Within r²SCAN, trigonal V3MnGa2C2 (P3m1, No. 156) is found to have a unit-cell edge length a of 2.919 Å and a c-axis lattice parameter of 12.72 Å. Within PBEsol, tetragonal Zr4PtCu (P4/mmm, No. 123) is found to have an elastic stiffness coefficient c33 of 156.2 GPa, an elastic stiffness coefficient c44 of 70.52 GPa, a ν_VRH of 0.332, a polycrystalline longitudinal sound velocity of 4.698 km/s, a transverse sound velocity vt of the polycrystalline aggregate of 2.356 km/s and a ΘD (elastic) of 294.0 K. The (11-20) surface of PtNiF2 (R-3m) (8.4 Å film) was studied in mBEEF (remark: doubtful: the run may have ended in a false, metastable or unconverged electronic or spin state), where its net spin moment equals 0.37 μB/atom. The (11-20) surface of HgZn4S3Te2 (R3m) (4.1 Å film) was studied in r²SCAN, where its ionization energy equals 5.93 eV. Within PBEsol, trigonal ordered Cd0.5Hg0.5S0.25Se0.75 (P3m1, No. 156) is found to have an elastic stiffness coefficient c44 of 12.33 GPa, a ν_VRH of 0.375, a polycrystalline longitudinal sound velocity of 3.284 km/s, a transverse sound velocity vt of the polycrystalline aggregate of 1.470 km/s and a ΘD (elastic) of 163.3 K. Cd2Al7GeAs8S2 (R3m) (middle pair) was studied in HSE06 (remark: doubtful: a label or description may not fit the structure that was computed), where its theoretical widest DOS gap near the Fermi level EF equals 1.181 eV. Cr3Co (Cmcm) was studied in BEEF-vdW (remark: doubtful), where its net spin moment equals 0.70 μB/atom. Within PBEsol+DMFT, the Ru_Co defect (next to 4 Co and 8 Pt) in tetragonal Co2Pt2PdNi (P4mm, No. 99) (x_Ru = 25%) is found to have a largest long-lived d-shell local moment in the paramagnetic state of 1.616 μ_B and a max. instantaneous d moment of 1.890 μ_B.